compound & system & functional & remark & log10 of the forward rate constant in s⁻¹ at 200 °C & log10 of the forward rate constant in s⁻¹ at 300 °C & log10 of the forward rate constant in s⁻¹ at 400 °C \\
\hline
the reaction O3* → O2* + O* on Rh(211) precovered with 1.7 hfac per nm² & 1.78 nm² cell, hfac: hexafluoroacetylacetonate & harmonic transition-state theory on r²SCAN+rVV10//rev-vdW-DF2 & the same calculation in rev-vdW-DF2 missed its lab check on clean surfaces' barriers; it may split as it lands; the layer has a lower arrangement that the search missed; the search may have missed a lower arrangement of the layer; the slab's lower magnetic state isn't used & 12.3 & 12.4 & 12.5 \\
reaction Ir(C2H4)2(acac)* → Ir(CH3C(O)CC(CH3)O)(C2H4)2* + H* on Ir(211) precovered with 4.4 Al per nm² & 1.82 nm² cell, acac: acetylacetonate & harmonic transition-state theory on optB88-vdW//rev-vdW-DF2 & the same calculation in rev-vdW-DF2 missed its lab check on clean surfaces' barriers; an adsorbed state may be short-lived; the barrier may be far too high, as the path may not begin at the reactant's lowest pose; may be too fast, as any rise to the separated fragments isn't counted & 9.6 & 10.4 & 11.0 \\